Computed values

the aqueous cleavage of the B-N bond of B(OH)2-NHSiH3 (a cluster model of SiBN) by acid hydrolysis with H3O⁺, 3 further explicit waters, etchant at 1 mol/L, associative path; r²SCAN-D4/SMD//B3LYP-D4 (remark: this method missed its lab check; in ωB97M-V/SMD it lies below a neighboring minimum, so is no barrier from that side); Gibbs free energy change from the isolated reactants to the second transition state (hydrogen transfer) at 25 °C: 19.4 kJ/mol
H$_2$SO$_4$-induced splitting of Si(OSiH$_3$)$_2$(OH)-OSiH$_3$ (SiO$_2$ model cluster) at its Si–O bond under aqueous conditions, 3 further explicit waters, etchant at 1 mol/L, its parts already together, associative path; LC-ωPBE-D3(BJ)/SMD//B3LYP-D4 (remark: this method missed its lab check; in ωB97M-V/SMD it lies below a neighboring minimum, so is no barrier from that side); free energy of the second transition state (Si–O bond breaking) relative to the isolated reactants at 25 °C: 69.1 kJ/mol
Si-Ge cleavage by aqueous HO$_2$⁻ (O-O bond preserved) in a SiH$_2$(GeH$_3$)-GeH$_3$ cluster representing SiGe, 3 further explicit waters, etchant at 1 mol/L, associative path; LC-ωPBE-D3(BJ)/SMD//B3LYP-D4 (remark: this method missed its lab check; no saddle was found, so a constrained structure stands in for it); free energy of the second transition state (Si–Ge bond breaking) relative to the isolated reactants at 25 °C: 61.0 kJ/mol
NH$_3$-assisted hydrolysis of the Si–Si bond in the silicon cluster model Si(SiH$_3$)(OH)$_2$-SiH$_3$ in aqueous solution, 3 further explicit waters, etchant at 1 mol/L, associative path; ωB97M-V/C-PCM//B3LYP-D4 (remark: this method missed its lab check; in ωB97M-V/SMD it lies below a neighboring minimum, so is no barrier from that side); TS2 free energy referenced to the infinitely separated reactants (Si–Si bond rupture and H transfer, 25 °C): 43.2 kJ/mol
the aqueous cleavage of the Si-O bond of SiF2-O in the ring SiF2O(SiH2O) (a cluster model of strained SiO2) by water, 3 further explicit waters, in pure water, associative path; ωB97M-V/SMD//B3LYP-D4 (remark: this method missed its lab check; in ωB97M-V/SMD it lies below a neighboring minimum, so is no barrier from that side); Gibbs free energy change from the isolated reactants to the second transition state (hydrogen transfer) at 25 °C: -36.0 kJ/mol; free energy of the third transition state (Si-O bond breaking with hydrogen transfer) with respect to the isolated reactants at 25 °C: -45.2 kJ/mol
hydrolytic scission of the Si–N linkage of Si(OH)$_3$-NH$_2$, a molecular model of silicon nitride, facilitated by 1,2-diaminoethane in aqueous medium, 3 further explicit waters, etchant at 1 mol/L, associative path; PBE0-D3(BJ)/SMD//B3LYP-D4 (remark: this method missed its lab check; in ωB97M-V/SMD it lies below a neighboring minimum, so is no barrier from that side); Gibbs free energy change from the isolated reactants to the second transition state (hydrogen transfer) at 25 °C: -1.8 kJ/mol
wet-etch reaction in which liquid water breaks the Ge-Ge bond of germanium modeled as a GeH(GeH$_3$)$_2$-GeH$_3$ cluster, 3 further explicit waters, in pure water, direct path with no adduct; ωB97M-V/SMD//B3LYP-D4 (remark: this method missed its lab check; in ωB97M-V/SMD it lies below a neighboring minimum, so is no barrier from that side); Gibbs free energy change from the isolated reactants to the second transition state (hydrogen transfer) at 25 °C: 159.2 kJ/mol; ΔG(TS3, H transfer) vs. separated reactants at 25 °C: 153.4 kJ/mol
wet-etch reaction in which liquid water breaks the Si-Si bond of silicon modeled as a SiH(OH)$_2$-SiH$_3$ cluster, 3 further explicit waters, in pure water, direct path with no adduct; ωB97M-V/C-PCM//B3LYP-D4 (remark: this method missed its lab check; in ωB97M-V/SMD it lies below a neighboring minimum, so is no barrier from that side); G$_{rel}$ of the 2nd TS (2 H transfers, T = 25 °C, zero at isolated reactants): 71.0 kJ/mol